Simulation summary

low-density non-crystalline InGaZnO4 (mass density 5.53 g/cm³), O atom (bonded to 2 In and 1 Ga; 3.27 Å from the defect) at an O vacancy holding one H (charge -1; as H on metal; the missing O was bonded to 1 In, 1 Ga and 2 Zn; nearest metals Ga at 1.9 Å, Zn at 2.0 Å, In at 2.2 Å, Zn at 2.7 Å and Ga at 3.5 Å)
functional: LAK on r²SCAN geometries
remark: such values missed their lab check; a learned potential made the glass; it may ionize in a larger cell; metals trap two of the electrons, and in HSE06 such forms are almost never as stable as charge +1
¹⁷O quadrupolar coupling constant C_Q: 4.24 MHz